{"formula": "Zn replacing Hf near the interface of an amorphous HfO2 layer on amorphous InGaZn4O7", "case": "1.1 Å into the amorphous HfO2 from interface 2, at a site bonded to 6 O", "xc": "TASK", "remark": "one site in one model; a metastable level in HSE06; involves a charge at which the stack's own anions bond to each other; the same calculation in HSE06 missed its lab check", "transition level above valence band of amorphous InGaZn4O7 (0/-1) [eV]": 0.30}
{"formula": "O-vacancy defect near the interface of an amorphous Al2O3 film on amorphous InGaZn4O7", "case": "0.4 Å into the amorphous Al2O3 from interface 2", "xc": "r²SCAN", "remark": "one site in one model; one charge is only metastable; the defect moves or rebonds away from this site; a lower state of another sort isn't counted; an unsure charge correction; a lower structure may be missing; the same calculation in HSE06 missed its lab check", "transition level above valence band of amorphous InGaZn4O7 (+2/+1) [eV]": 4.30, "transition level above valence band of amorphous InGaZn4O7 (+2/0) [eV]": 2.40}